DFT results

According to HSE06+D3, La4H8BrCl3 (Pm) has a mass per unit volume of 4.383 g cm⁻³, a mean distance to the closest neighbouring atom of 2.484 angstrom, a lattice parameter a of 6.916 angstrom, a b-axis lattice constant of 3.994 angstrom, a unit-cell parameter c of 10.54 angstrom and a conventional-cell β of 102.6 deg.
At the DFT-PBEsol level, Ba3RaF8 (Pm-3m) shows a harmonic mean of the directional hole effective masses of 2.854 mₑ, a G_VRH of 25.00 GPa, a Young's modulus E in the Hill approximation of 65.88 GPa, a maximum zone-centre vibrational frequency of the computational cell of 316.9 cm^-1, an energy of mixing ΔE_mix (reference states: RaF2 and BaF2, both in space group Fm-3m) of 2.431 meV atom⁻¹ and a ν_VRH of 0.318.
According to DFT-r2SCAN, tin replacing antimony (Sn_Sb) in Sr4Bi2Sb (I-42d) (1/4 substitution) has a density of states N(E) averaged over approximately EF ± 0.4 eV of 0.608 states/eV per atom.
At the DFT-PBEsol level, the (010) surface plane of PtSn2 (P2_1/c) (d_slab = 6.6 Å) shows a vacuum work function of 4.22 eV.